Computed values

CdHg4Se4Te (Imm2) by PBE => lattice parameter along the a axis 4.488 Å, b-axis lattice constant 4.490 Å, c-axis length 31.46 Å, mass density 7.114 g/cc, average nearest-neighbour interatomic distance 2.726 Å, separation of the closest pair of atoms 2.698 Å
TaNbS2Se2 (P-6m2), Sb substituting for Nb, 1 in 4 by PBE+D3(BJ) => lattice parameter along the a axis 3.416 Å, c-axis length 12.27 Å, average of the 6 shortest interatomic distances from the doping site 2.642 Å, relative variation of the volume per atom 3.268 %
thallium gallium telluride (TlGaTe2) (I4/mcm), (101)-oriented surface, 7.9 Å thick film by PBE => calculated minimum direct band gap 1.161 eV
BiSb3Te6 (Cm), neutral Bi-on-Te antisite (Bi_Te) (site 2 of 6), 30-atom simulation cell by PBE+D3(BJ) => average outward displacement of the defect's nearest neighbors -0.040 Å, displacement d_max of the most displaced host atom 0.078 Å
RuNi3 (Pmmn), (001) surface, 8.6 Å film by LDA => N(E) within ~0.2 eV of E_F 2.084 states/eV per atom
In2AlP3 (I-4m2), (100)-oriented surface, 4.1 Å thick film by PW91 => calculated minimum direct band gap 2.026 eV
Cu2ZrPd (P4/mmm) by PBEsol => volume per atom 14.7 Å³/atom
Sn3Si4 (R3m) by GFN1-xTB (tight binding) => C44 21.71 GPa
AgInBi (Imm2), (010)-oriented surface, 10.6 Å thick film by PBEsol => specific surface energy 0.55 J/m²
hafnium silicate (HfSiO4) (Cmmm), (010)-oriented surface, 13.0 Å thick film by HSE06@PBE => ionisation energy 8.54 eV
SnGe2C3 (Imm2), (010)-oriented surface, film thickness: 15.0 Å, termination: H by r2SCAN => calculated band-gap energy 1.86 eV
SrAl4 (I4/mmm) by PBEsol+D3(BJ) => N(E) within ~0.4 eV of E_F 0.303 states/eV per atom